DFT results

* Sc<sub>3</sub>ZnGa<sub>2</sub> in P4/mmm: MS2 calculated energy gap 0.0 eV
* Zn<sub>3</sub>CoN in P4/mmm, +2% uniaxial strain along [001]: GGA-PBEsol (remark: without LO-TO splitting) highest Γ-point phonon frequency 678 cm-1
* Au<sub>3</sub>Cu<sub>5</sub> in Cmmm, at 12 GPa: GGA-PBEsol calculated energy gap 0.0 eV
* Si<sub>2</sub>GeSn in P3m1, -2% biaxial strain in the (10-10) plane: r²SCAN unit-cell parameter c 6.624 angstrom, mass density 4.399 g/cm3, mean nearest-neighbour distance 2.425 angstrom, shortest Sn–neighbor distance in the first coordination shell 2.539 angstrom, longest Sn–neighbour distance in the first coordination sphere 2.566 angstrom, out-of-plane strain normal to (10-10) 1.064 %